DFT results

| formula | space group | case | theory | remark | formation energy for E_F in the middle of the band gap [eV] |
|---|---|---|---|---|---|
| C20H10F2N2O2 | P-1 | v_H, Wyckoff 2i, x = 0.11, y = 0.28, z = 0.38, at equilibrium with the decomposition phases | r²SCAN+rVV10 with HSE06 band edges | further charges may be stable | 2.19 |
| AgCuCdGeSe4 | I-4 | v_Ag, under the most favorable growth conditions for the defect | r²SCAN+rVV10 with HSE06 band edges | - | 0.34 |
| pseudowollastonite (CaSiO3) | C2/c | Li_Ca, 4e site at (0, 0.66, 0.25), most favorable growth conditions for the defect | r²SCAN with HSE06 band edges | further charges may be stable | 0.57 |
| chalcopyrite BeGeP2 | - | Al_Ge, under the most favorable growth conditions for the defect | r²SCAN with HSE06 band edges | - | 0.18 |
| BeSnAsP | I2_12_12_1 | P_As, under the most favorable growth conditions for the defect | r²SCAN with HSE06 band edges | - | -0.03 |
| RbNaZn2P2 | P-3m1 | Li_Zn, under the most favorable growth conditions for the defect | r²SCAN with HSE06 band edges | further charges may be stable | 0.51 |
| rock-salt BaS | - | P_S, under the most favorable growth conditions for the defect | r²SCAN+rVV10 with HSE06 band edges | further charges may be stable | 1.17 |
| HgCdSeS | R3m | F_Se, under the most favorable growth conditions for the defect | r²SCAN+rVV10 with HSE06 band edges | - | 0.75 |